{"formula": "tetragonal Ru₃Si", "sg": "P4/mmm", "case": "(001) facet, terminated by half a layer of Si over Ru", "xc": "r2SCAN meta-GGA", "mean of the two principal surface stresses (tension positive) [N/m]": 1.9}